Calculations on interstitial Ni in amorphous SiO2 (charge -1, Fermi level at mid-gap, mean over cells' lowest sites) with r2SCAN+rVV10 on r2SCAN geometries (remark: not checked against measurements; a learned potential made the glass) yield a solution energy (against bulk Ni) of 4.62 eV and a solution energy (against a free Ni atom) of -0.23 eV.

Calculations on tetragonal (P42/nmc) HfO2 with Al on 6.25% of the cation sites and compensating vacancies on 1.56% of the O sites (clamped to the polar phase's (001) plane at +3% biaxial strain, in its own lowest orientation, one quasi-random Hf30Al2O63 cell) with LDA (remark: not checked against measurements; the tetragonal cell is distorted, and is tetragonal only on average) yield a mean optical permittivity of 4.91.

Calculations on LuRh3B2 (space group P6/mmm) with RPBE + Boltzmann transport (remark: the same calculation in r2SCAN missed its lab check; the mean free path is too short for Boltzmann transport to be reliable) yield a phonon-limited resistivity at 673 K (along a) of 226 μΩ cm, a phonon-limited resistivity at 673 K (along c) of 39.6 μΩ cm and a phonon-limited resistivity at 673 K (averaged over directions) of 87.9 μΩ cm.

With r2SCAN-D4//PBE0-D3(BJ), we obtain for the gas-phase reaction BiH2(CF3) → BiH + CHF3 (remark: not checked against measurements; the products need a change of spin) an activation enthalpy at 298 K (one step) of 156.8 kJ/mol.

Calculations on the reaction O-H* + MoCp2H2 → O-MoH(C5H5)2* + H2 (MoCp2H2 = bis(cyclopentadienyl)dihydridomolybdenum) on a-Al2O3 (7.2 OH/nm²) (1.11 nm² cell) with optB88-vdW//r2SCAN+rVV10 (remark: not checked against measurements; one patch of a glass that a learned potential made; the slab has a lower form) yield a reaction energy (from the separated reactants to the separated products) of -0.42 eV.

Calculations on Zn at the coincidence interface of Ru(0001) with Ti-terminated TiN(111) (most stable site, one solute atom per 1.01 nm², matched at 16:13 surface cells, rotated by 13.9°, TiN strained by 0.3% and 0.3%) with r2SCAN (remark: an idealized interface, with no sites tried inside the TiN) yield a shortest Zn-Ti distance from the solute of 2.51 Å, a shortest Zn-Ru distance from the solute of 2.54 Å, a Bader charge of the Zn solute of 0.03 e, a Hirshfeld magnetic moment of the Zn solute of 0.00 μB and a Voronoi volume of the Zn solute of 14.3 Å³.

With transition-state theory on rev-vdW-DF2//r2SCAN+rVV10 (no better than guessing on published processes), we obtain for the initial uptake of RuO4 after the inhibitor butyl(dimethylamino)dimethylsilane (100 Pa; a full layer wherever it stays) on clean (0001) surface of ruthenium in comparison with amorphous SiO2 bearing 4.1 OH per square nanometer (precursor at 10 Pa) (remark: this method missed its lab check on sticking probabilities; first steps on ideal surfaces, not a film's selectivity; one patch of a glass that a learned potential made; the limits are for a further step that takes 1 s or no time; the slab has a lower form; this approach missed its lab check on selectivity; uptake on Ru(0001) may be too high; uptake on SiO2 may be too high) a lower limit of log10 of the uptake rate on Ru(0001) over that on SiO2 (350 °C) of 6.7 and a upper limit of log10 of the uptake rate on Ru(0001) over that on SiO2 (350 °C) of 9.7.

Calculations on the gas-phase reaction AsH2(NMe2) → AsH3 + MeN=CH2 with transition-state theory on ωB97M-V//PBE0-D3(BJ) (remark: not checked against measurements) yield a log10 of the high-pressure rate constant in s⁻¹ (200 °C) of -24.3, a log10 of the high-pressure rate constant in s⁻¹ (300 °C) of -17.7 and a log10 of the high-pressure rate constant in s⁻¹ (400 °C) of -13.1.

Calculations on a Ga atom (bonded to 5 O; 3.16 Å from the defect) at an O vacancy holding one H (charge +1; as H on metal; the missing O was bonded to 3 In and 1 Ga; nearest metals In at 2.2 Å, In at 2.3 Å, Zn at 2.8 Å, In at 2.8 Å and Ga at 3.3 Å) in amorphous InGaZnO_x (In/Ga/Zn molar ratio 4/1/1) with HSE06 on r2SCAN geometries (remark: such values missed their lab check; a learned potential made the glass; the sign means little, as η is near 1) yield a quadrupole coupling C_Q of ⁷¹Ga of 6.6 MHz.

With harmonic transition-state theory on r2SCAN+rVV10//rev-vdW-DF2, we obtain for SiH3N(CH3)2_ads → SiH2N(CH3)2_ads + H_ads on silicon-terminated tetragonal MoSi2(112) (remark: the same calculation in rev-vdW-DF2 missed its lab check on barriers; the saddle has no imaginary mode on a rigid slab) a log10 of the forward rate constant in s⁻¹ (200 °C) of 7.4, a log10 of the forward rate constant in s⁻¹ (300 °C) of 8.1, a log10 of the forward rate constant in s⁻¹ (400 °C) of 8.6, a log10 of the backward rate constant in s⁻¹ (300 °C, per site at unit coverages) of -1.3 and a log10 of the reaction probability per collision from the gas (300 °C) of 0.0.

Calculations on trimethylchlorosilane adsorbed on clean GaN(10-10) (coverage 1.01 per nm², intact) with RPBE-D3//r2SCAN+rVV10 (remark: not checked against measurements; at best metastable, as a reacted form is lower in r2SCAN+rVV10) yield an adsorption energy (negative if bound) of -0.80 eV.

With ωB97M-V//ωB97X-D3(BJ), we obtain for the gas-phase dissociation SiMe2(NCO)⁺ → SiMe2⁺ + NCO (remark: not checked against measurements) a dissociation energy at 0 K of 5.32 eV.

With r2SCAN+rVV10, we obtain for the reaction [CH3O3S]* + HfCp(NMe2)3 → NMe2* + [CH3O3S]Hf(C5H5)(NMe2)2 (HfCp(NMe2)3 = (cyclopentadienyl)tris(dimethylamido)hafnium) at a full inhibitor layer of methanesulfonic acid (bound by MeSO3H + OH* → CH3SO3* + H2O; 3.4 per nm²) on a-SiO2 (4.1 OH/nm²) (1.45 nm² cell) (remark: an unconfirmed saddle; one patch of a glass that a learned potential made; the slab has a lower form) a Bader charge of the reacting Si atom at the transition state of 3.33 e, a Bader charge of the reacting O atom at the transition state of -1.54 e, a Bader charge of the reacting Hf atom at the transition state of 2.42 e and a Bader charge of the reacting N atom at the transition state of -1.20 e.

Calculations on a Ga atom (bonded to 4 O; 2.64 Å from the defect) at an O vacancy holding one H (charge +1; as H on metal; the missing O was bonded to 1 Ga and 2 Zn; nearest metals Zn at 1.7 Å, Zn at 1.8 Å, Ga at 2.6 Å, Zn at 3.1 Å and Ga at 3.2 Å) in amorphous In-Ga-Zn oxide (In:Ga:Zn = 1:1:2) with LAK on r2SCAN geometries (remark: such values missed their lab check; a learned potential made the glass) yield a quadrupole coupling C_Q of ⁷¹Ga of 22.2 MHz.

Calculations on the antipolar Pbca phase of Hf0.5Zr0.5O2 with In and Ta substituted on 12.5% and 12.5% of the cation sites, respectively (stress-free, one quasi-random Hf12Zr12In4Ta4O64 cell) with HSE06 on r2SCAN+rVV10 geometries (remark: not checked against measurements) yield an energy relative to the polar Pca21 phase of -7.4 meV per formula unit.

Calculations on L12 ScGa3 (space group Pm-3m) (r2SCAN structure) with LAK + Boltzmann transport with a constant mean free path (remark: the same calculation in r2SCAN missed its lab check) yield an apparent carrier density from the size of the mean Hall coefficient at 295 K of 2.61 ×10²² cm⁻³ and a Hall mobility at 295 K per nm of mean free path of 2.45 cm²/(V s).

Calculations on the P-4m2 phase of Si3Ge with arsenic substituted for 6.25% of its germanium atoms (7.5×10²⁰ dopants per cm³) (ordered alloy, periodic array of neutral dopants, at the undoped r2SCAN lattice, no spin-orbit coupling) with HSE06 on r2SCAN geometries (remark: this method missed its lab check) yield an optical effective mass (undoped host with as many electrons in rigid bands) of 0.433 m_e and a unscreened plasma energy (undoped host with as many electrons in rigid bands) of 1.55 eV.

With DD-r2SCAN, we obtain for lead substituting for hafnium in monoclinic hafnium(IV) oxide (space group P21/c, #14) (net spin 1 μB at charge +1 and 0 μB at charge 0) (remark: the host itself traps this carrier about as well) a transition level above valence band (+1/0) of 0.67 eV and a transition level below conduction band (+1/0) of 5.91 eV.

Calculations on the Wulff shape of rock salt (Fm-3m) MgO (with water at a chemical potential of -1.0 eV from a free molecule's energy at 0 K, built from the faces (100), (110), (210)) with r2SCAN+rVV10 (remark: not checked against measurements) yield an area share of the (100) faces of 0.0 %, an area share of the (110) faces of 74 % and an area share of the (210) faces of 26 %.

With harmonic transition-state theory on r2SCAN+rVV10//rev-vdW-DF2, we obtain for the elementary step Ni(CH3C(O)CHC(CH2)O)(acac)_ad → Ni(acac)_ad + CH3C(O)CHC(CH2)O_ad on the Ni/Si-terminated (111) face of NiSi (acac: acetylacetonate) (remark: the same calculation in rev-vdW-DF2 missed its lab check on barriers; the surface itself rearranges; close to its periodic image, so may depend on the cell's size; the barrier may be too low, as DFT didn't follow the whole path) a log10 of the backward rate constant in s⁻¹ (300 °C, per site at unit coverages) of -1.5.

Calculations on H absorbed interstitially just beneath the CoSi(100) surface with Co/Si termination (the most weakly bound atom of an adsorbed layer of 10.3 H atoms/nm² (8 per cell), with the others left on the surface, most stable site up to 2.15 Å deep) with rev-vdW-DF2 (remark: this method missed its lab check on pure metals; metastable, as a structure with two adatoms bonded lies lower; reference state: metastable, as a structure with two adatoms bonded lies lower) yield an energy relative to H on the surface of 0.92 eV.

With B2GP-PLYP-D3(BJ)//ωB97X-D3(BJ), we obtain for the gas-phase dissociative electron attachment e⁻ + WCp(CO) → W(CO) + Cp⁻ (remark: not checked against measurements; a ground state's spin is unsure) a thermochemical threshold energy at 0 K of 2.97 eV.

Calculations on the reaction Si-O + H2O → Si-OH + H-O of one molecule with one Si-O bond in organosilicate glass (SiCOH) with two methyl groups to three Si (modelled as Si27C18O45H54) (at one 1.63 Å bond picked as typical, with the attacked Si bonded to 3 O and 1 C, and the leaving O to 2 Si at an angle of 145° to the bond) with r2SCAN+rVV10 (remark: this method missed its lab check on reaction energies; the glass is a bond-switching model) yield a free energy of reaction (each gas at 1 bar, 25 °C) of 0.47 eV, a free energy of reaction (each gas at 1 bar, 400 °C) of 1.06 eV and a free energy of reaction (each gas at 1 bar, 900 °C) of 1.81 eV.

Calculations on CH3OH* → CH3O* + H* on Ir(111) already carrying 13.6 × 10¹⁴ F adatoms/cm² (1.03 nm² cell) with harmonic transition-state theory on optB88-vdW//rev-vdW-DF2 (remark: the same calculation in rev-vdW-DF2 missed its lab check on clean surfaces' barriers) yield a log10 of the forward rate constant in s⁻¹ (200 °C) of -3.1, a log10 of the forward rate constant in s⁻¹ (300 °C) of -0.1, a log10 of the forward rate constant in s⁻¹ (400 °C) of 2.0 and a log10 of the backward rate constant in s⁻¹ (300 °C, per site at unit coverages) of 8.9.